Simulation summary

[rVV10] strontium superoxide in P2/m: average of the 10 shortest interatomic distances from the Sr site = 2.606 Å